Calculated properties

Q: What does r2SCAN+U give for O5 P1 W1 (space group C2/c, monoclinic)?
A: The average electron effective mass is 1.20 m_e.

Q: What does r2SCAN+rVV10 give for Br1 Cl2 F3 Rb6 (space group C2/m, monoclinic)?
A: The average electron effective mass is 0.45 m_e.